- amorphous SiO2 with 4.1 OH per nm², Cl atom (in a molecule with no bond to the surface; bonded to Hf; accepting 2 H bonds from O) of intact adsorbed HfCp2Cl2, coverage 0.69 per nm²: r2SCAN+rVV10 (remark: one small patch, and a learned potential made the glass; the surface is metastable, as it has a lower form) d(Cl–Hf) 2.47 Å, closest H···acceptor contact distance in hydrogen bonds received from O–H groups 2.19 Å, vertical distance above the highest heavy atom of the adsorbate-free surface -0.7 Å